formula & space group & theory & E_form [eV atom⁻¹] \\
\hline
rhombohedral Zr2CO & R-3m, rhombohedral & r²SCAN & -2.0 \\
tetragonal BaAg2PtSi & I4mm, tetragonal & GGA-PBEsol & -0.4 \\
trigonal TiMoCN & P31m, trigonal & GGA-PBEsol & -0.6 \\
InAl3P2As2 & Amm2 & PET-MAD-S 1.6 (machine-learned potential) & -0.6 \\